Calculated properties

Calculations on monoclinic TiCaGe2O7 (C2, monoclinic) with r²SCAN shifted to the HSE06 gap yield a refractive index at long wavelengths of 1.89, an electronic permittivity of 3.57, a refractive index at 589 nm of 1.93, a birefringence at long wavelengths of 0.047, a birefringence at 589 nm of 0.050 and a Abbe number of 32.